Computed values

## PdPtSn2S8 (space group P-1), ε_biax = +2.4% in the (100) plane
PET-MAD-S 1.6+D3(BJ) (machine-learned potential) results
mean atomic volume: 21.4 Å^3/atom

## Pt5Tl (space group Cmmm)
HSE results
mean atomic volume: 16.1 Å^3/atom

## SrSnSSe (space group P4/mmm)
r²SCAN results
mean atomic volume: 27.7 Å^3/atom

## WRu3Al2 (space group P4/mmm), -1% biaxial strain in the (100) plane
GGA-PBEsol results
mean atomic volume: 13.5 Å^3/atom